Computed values

Compound, Space group, System, Method, r2SCAN phonon-limited temperature coefficient of resistivity α at room temperature with any correction for spin-orbit coupling [% per K]
Na3In2Sn, P21/m, -, "Ziman's formula (on r²SCAN's electron-phonon coupling, with PBEsol's spin-orbit correction)", 0.343
Ti2SnC MAX phase, P63/mmc, spin-orbit: if heavy, "Ziman's formula (on r²SCAN's electron-phonon coupling, with PBEsol's spin-orbit correction)", 0.419
orthorhombic YIrAl, Pnma, -, "Ziman's formula (on r²SCAN's electron-phonon coupling, with PBEsol's spin-orbit correction)", 0.358
Hf3ZrN4, P63/mmc, -, "Ziman's formula (on r²SCAN's electron-phonon coupling, with PBEsol's spin-orbit correction)", 0.406
rhombohedral Sr2IrCu, R3m, -, "Ziman's formula (on r²SCAN's electron-phonon coupling, with PBEsol's spin-orbit correction)", 0.349
hexagonal Lu5Pb3, P6_3/mcm, -, "Ziman's formula (on r²SCAN's electron-phonon coupling, with PBEsol's spin-orbit correction)", 0.342
tetragonal BaIrSi, P4/nmm, -, "Ziman's formula (on r²SCAN's electron-phonon coupling, with PBEsol's spin-orbit correction)", 0.362
orthorhombic NbTe3, Cmcm, -, "Ziman's formula (on r²SCAN's electron-phonon coupling, with PBEsol's spin-orbit correction)", 0.351